* Mg11HgAs8 (space group C2): r²SCAN+rVV10 ΔH_f -0.7 eV/atom